First-principles data

[r2SCAN] OsSi (osmium monosilicide) in No. 221: lattice constant a = 2.936 Å; vs observed: a = 2.963 Å (CsCl type)
[HSE06] Ba2CaAl2P4 in No. 12, substitutional Sr on the Ba site, 12.5% Sr: lattice constant a = 15.61 Å, lattice constant b = 4.010 Å, lattice constant c = 7.576 Å, mean distance from the doped site to its 14 nearest neighbours = 3.565 Å, change in volume per atom = -0.839 %
[r2SCAN] HfTi2SiO8 in No. 3, substitutional N on the O site (next to 1 Si), 1 in 16: lattice constant a = 4.545 Å, lattice constant b = 5.449 Å, lattice constant c = 4.890 Å, mean distance from the doped site to its nearest neighbour = 1.829 Å, change in volume per atom = 0.988 %
[r2SCAN] La4Ni3Sb8 in No. 42, substitutional Ga on the Sb site (site 3 of 3), 1 in 16: lattice constant a = 8.845 Å, lattice constant b = 8.789 Å, lattice constant c = 20.02 Å, mean distance from the doped site to its 3 nearest neighbours = 2.344 Å, change in volume per atom = -0.596 %